Simulation summary

compound, system, method, remark, number of s electrons gained within the atom's sphere on introducing the defect
amorphous InGaZnO4, "Ga atom (with a share of the trapped electrons; neighbours O at 1.88, 1.91 and 2.15 Å; nearest metal Zn at 2.43 Å; 2.56 Å from the defect) at interstitial H (charge -1; as a hydroxyl; nearest metals In at 2.5 Å, Ga at 2.6 Å, Ga at 2.7 Å, In at 2.8 Å and Ga at 2.9 Å)", r2SCAN, "a learned potential made the glass; metals trap two of the electrons, and in HSE06 such forms are almost never as stable as charge +1", 0.15